Calculated properties

1. 3-hexyne adsorbed on W(110), with half a layer of O in threefold hollows (2×1), coverage 0.88 per nm², intact: rev-vdW-DF2 (remark: a bond of the surface opens) shortest C_ads–W_surf bond distance 2.17 angstrom